Simulation summary

reaction Cu(hfac)2(g) + 4 [AlH(CH3)2]2(g) → CuAl2(s) + 2 AlH2(hfac)(g) + 4 Al(CH3)3(g) + 4 CH4(g), hfac: hexafluoroacetylacetonate by r²SCAN+rVV10//rev-vdW-DF2 (remark: this method missed its lab check, putting depositions too far uphill) → electronic energy change of the reaction, ΔE -3.18 eV, Gibbs reaction energy at 200 °C, all gases at 1 bar each -6.43 eV, Gibbs reaction energy at 300 °C, all gases at 1 bar each -7.11 eV, Gibbs reaction energy at 400 °C, all gases at 1 bar each -7.77 eV
reaction TaH3Cp2(g) + 4 SiHCl3(g) + 13/6 H2(g) → TaSi2(s) + 10/3 CH3CCH(g) + 2 SiCl2(g) + 8 HCl(g) by r²SCAN+rVV10//rev-vdW-DF2 (remark: this method missed its lab check, putting depositions too far uphill) → electronic energy change of the reaction, ΔE 14.07 eV, Gibbs reaction energy at 200 °C, all gases at 1 bar each 8.97 eV, Gibbs reaction energy at 300 °C, all gases at 1 bar each 7.94 eV, Gibbs reaction energy at 400 °C, all gases at 1 bar each 6.91 eV